Simulation summary

## CsLiScIn$_{3}$ (space group No. 129)
r²SCAN+rVV10 results
mass per unit volume: 4.25 g/cm^3
energy relative to competing phases: 149 meV atom⁻¹
cohesive energy: 2.69 eV/atom
electronic DOS g(E$_{F}$): 0.46 per eV per atom

## scheelite-type LaAsO$_{4}$ (001), against: GaN
HSE06, as a correction to r²SCAN results
HSE06 ionization potential: 8.26 eV
EA (HSE06): 1.91 eV

## Ce$_{6}$PtZrO$_{15}$ (space group No. 69)
r2SCAN meta-GGA results
E$_{f}$: -3.4 eV/atom

## LaPd$_{5}$Te$_{2}$ (space group No. 139)
r2SCAN meta-GGA results
calculated E$_{g}$: 0.0 eV